Simulation summary

Calculations on B3Al2P3As2 [Imm2] with PBEsol yield a frequency of the lowest Γ-point optical mode (negative values denote imaginary frequencies) of 74.60 cm^-1. With HSE06, we obtain for ordered Hg0.5Cd0.5Se [P3m1, trigonal] a theoretical minimum vertical band gap of 0.508 eV. Calculations on KTlAs2F12 [P-1, triclinic] with PBEsol yield a frequency of the lowest Γ-point optical mode (negative values denote imaginary frequencies) of 24.08 cm^-1. With MACE-MPA-0 (machine-learned potential), we obtain for NiY2O4 [I4/mmm, tetragonal] a frequency of the lowest Γ-point optical mode (negative values denote imaginary frequencies) of 110.9 cm^-1. With PET-OMAD-S (machine-learned potential), we obtain for AlGa2In3As6 [C222, orthorhombic] a θD from elastic constants of 266.2 K. Calculations on B3 magnesium monoxide with PBEsol yield a bulk modulus of 122 GPa. As measured, MgO (periclase, Fm-3m) has a bulk modulus of 162 GPa (298 K). With PBE, we obtain for YFeB2 [Pnma] a net magnetic moment μ of 0.25 μ_B/atom. With PW91, we obtain for ScBa6Na [P-6m2, hexagonal] a theoretical bandgap of 0.00 eV.